4H-silicon carbide, V_C-V_Si associate, 4H, charge state -1, S = 1/2, C(k) and Si(k) sites, approx. Cs symmetry by HSE → summed spin population Σρ(C) 0.97 electrons, summed spin population Σρ(Si) 0.03 electrons